Computed values

When Sr2Cu2ZnO2Se2 (I4/mmm) is calculated with r²SCAN, the position of the strongest infrared absorption band is 285 cm-1, the IR intensity of the most intense mode is 1496 km/mol, the combined IR intensity of all vibrational modes is 3891 km/mol and the highest longitudinal-optic (LO) polar mode frequency is 517 cm-1.

When La4SbTe2Se (P2/m) is calculated with r²SCAN+rVV10, the rms displacement u_rms of Te along [100] at T = 298 K is 0.094 Å, the square root of the b-axis mean-square displacement of Te at 298 K is 0.093 Å, the r.m.s. amplitude of thermal vibration of Te along the c-axis at T = 298 K is 0.090 Å, the rms displacement u_rms of Se along [100] at T = 298 K is 0.092 Å, the square root of the b-axis mean-square displacement of Se at 298 K is 0.094 Å and the r.m.s. amplitude of thermal vibration of Se along the c-axis at T = 298 K is 0.096 Å.

We ran r²SCAN+U on low-temperature 2H-BaMnO3 (absolute temperature 600 K) and found that its median MFP of heat-carrying phonons is 11 nm, its median group velocity v_g of the heat carriers is 6.7 km/s and its median phonon scattering time for heat-carrying modes is 1.6 ps.

We ran r²SCAN on ordered Ge0.3125Si0.6875 (Cm) and found that its maximum phonon frequency is 501 cm-1, its phonon band center is 291 cm-1, its Debye temperature from the mean lattice vibrational frequency is 558 K, its largest phonon DOS gap is 0 cm-1, its zero-point energy is 54.1 meV per atom and its mass-specific isochoric heat capacity at 298 K is 0.494 J g⁻¹ K⁻¹.